First-principles data

the gas-phase reaction GaCl2(OSiMe3) → GaCl2 + OSiMe3
functional: a collision-limit estimate on CCSD(T)//PBE0-D3(BJ)
remark: not checked against measurements
log10(k∞,max/s⁻¹) at 200 °C: -29.8
log10(k∞,max/s⁻¹) at 300 °C: -21.1
log10(k∞,max/s⁻¹) at 400 °C: -15.0

elementary step SiF<sub>2</sub>N(CH<sub>3</sub>)<sub>2</sub>* + * → N(CH<sub>3</sub>)<sub>2</sub>* + SiF<sub>2</sub>* on tetragonal MoSi<sub>2</sub>(112) with Si termination
functional: RPBE//rev-vdW-DF2
remark: not checked against measurements
Δ<sub>r</sub>E for separately adsorbed species: 0.17 eV

gallium nitride, oxygen replacing nitrogen (O<sub>N</sub>), charge +1, no free-carrier scattering, 1e20 defects/cm³, 300 K, relaxation-time approximation
functional: HSE06 (partly with r2SCAN force constants) + T-matrix and Boltzmann transport
remark: the same calculation in r2SCAN missed its lab check on dopants that give free carriers; the defect's scattering is probably a little low
upper cutoff frequency for 50% of the cumulative phonon thermal conductivity: 2.7 THz
phonon mean free path ℓ at which the normalised accumulated κ is 50%: 610 nm

germanium-doped wurtzite Al<sub>0.75</sub>Sc<sub>0.25</sub>N (12.5% of the cation sites) with 4.17% compensating cation vacancies, stress-free, one quasi-random Al28Sc12Ge6N48 cell
functional: HSE06
remark: the same calculation in r2SCAN+rVV10 missed its lab check
optical dielectric constant normal to the c-axis: 4.71
ε<sub>∞</sub> parallel to c: 4.89